DFT results

Crystal & Symmetry & System & Theory & Remark & Result \\
\hline
H2ZnSO5 & #2 & (100) in-plane biaxial strain of -3.6% & mBJ & doubtful: the differences between the cells may be largely numerical noise or rounding & me* 0.56 mₑ \\
Nb2TiRe & #10 & (001) in-plane biaxial strain of -2.4% & PET-OMAD-S (machine-learned potential) & - & V/N 16 A^3/atom \\
Ge3SiO8 & C2/m & - & HSE06 & - & theoretical bandgap energy 4.3 eV \\
In5GaAs6 & #115 & - & MACE-MPA-0 (machine-learned potential) & - & V/N 29 A^3/atom \\